DFT results

r²SCAN+rVV10 fit to orders, Monte Carlo gives VSCl in #11 a magnetic ordering temperature T_ord (total-energy mapping method) of 319 K.

r²SCAN+rVV10 fit to orders, Monte Carlo gives CrSeBr in P-3m1 a magnetic ordering temperature T_ord (total-energy mapping method) of 308 K.

r²SCAN+rVV10 fit to orders, Monte Carlo gives GdBrCl in #186 a magnetic ordering temperature T_ord (total-energy mapping method) of 327 K.

r²SCAN+rVV10 fit to orders, Monte Carlo gives VSI in #11 (remark: from a model that lacks a coupling along its rows) a magnetic ordering temperature T_ord (total-energy mapping method) of 297 K.

r²SCAN+rVV10 fit to orders, Monte Carlo gives CrSeI in #59 a magnetic ordering temperature T_ord (total-energy mapping method) of 227 K.

r²SCAN+rVV10 fit to orders, Monte Carlo gives CrSBr in #164 a magnetic ordering temperature T_ord (total-energy mapping method) of 315 K.

r²SCAN+rVV10 fit to orders, Monte Carlo gives Cr2Se2IBr in Pm (remark: from a model that lacks a coupling along its rows) a magnetic ordering temperature T_ord (total-energy mapping method) of 274 K.